Computed values

Ba2AlSnP (P21/m) by DFT-r2SCAN → mean distance from the Al site to its first shell of neighbours 2.282 Å
Ta2AlWN2 (P21/m) by DFT-r2SCAN → mean distance from the Al site to its first shell of neighbours 2.395 Å